Formula  Symmetry  Functional  Result
Sr3AlO  Pm-3m  r2SCAN+rVV10  plasma energy ħω_p 2.09 eV; r.m.s. Fermi speed 3.46 ×10⁵ m/s; ρλ 43.7 ×10⁻¹⁶ Ω m²
AsGa3Pt4Sr2  No. 115  r²SCAN  plasma energy ħω_p 4.14 eV; r.m.s. Fermi speed 5.91 ×10⁵ m/s; ρλ 17.9 ×10⁻¹⁶ Ω m²; smallest principal plasma frequency 2.17 eV; maximum plasma frequency 4.83 eV; resistivity × MFP along the best axis 13.5 ×10⁻¹⁶ Ω m²
BaPtZn2  No. 63  r²SCAN  plasma energy ħω_p 4.09 eV; r.m.s. Fermi speed 5.77 ×10⁵ m/s; ρλ 18.7 ×10⁻¹⁶ Ω m²; smallest principal plasma frequency 2.77 eV; maximum plasma frequency 4.75 eV; resistivity × MFP along the best axis 13.5 ×10⁻¹⁶ Ω m²
Zr2Rh3Ge  P63/mmc  r²SCAN  plasma energy ħω_p 3.35 eV; r.m.s. Fermi speed 3.47 ×10⁵ m/s; ρλ 16.3 ×10⁻¹⁶ Ω m²; smallest principal plasma frequency 2.75 eV; maximum plasma frequency 4.32 eV; resistivity × MFP along the best axis 10.3 ×10⁻¹⁶ Ω m²
AsMg3Rh4  No. 139  r²SCAN  plasma energy ħω_p 4.14 eV; r.m.s. Fermi speed 6.74 ×10⁵ m/s; ρλ 21.5 ×10⁻¹⁶ Ω m²; smallest principal plasma frequency 3.89 eV; maximum plasma frequency 4.26 eV; resistivity × MFP along the best axis 20.2 ×10⁻¹⁶ Ω m²
Nb10Mo  C2/m  r²SCAN  plasma energy ħω_p 6.27 eV; r.m.s. Fermi speed 4.72 ×10⁵ m/s; ρλ 6.55 ×10⁻¹⁶ Ω m²; smallest principal plasma frequency 6.08 eV; maximum plasma frequency 6.44 eV; resistivity × MFP along the best axis 6.26 ×10⁻¹⁶ Ω m²
MgScZn4  No. 216  r²SCAN  plasma energy ħω_p 5.38 eV; r.m.s. Fermi speed 7.24 ×10⁵ m/s; ρλ 12.8 ×10⁻¹⁶ Ω m²
Al3AuMg3Si2  No. 189  r²SCAN  plasma energy ħω_p 3.64 eV; r.m.s. Fermi speed 6.54 ×10⁵ m/s; ρλ 25.6 ×10⁻¹⁶ Ω m²; smallest principal plasma frequency 3.51 eV; maximum plasma frequency 3.87 eV; resistivity × MFP along the best axis 23.9 ×10⁻¹⁶ Ω m²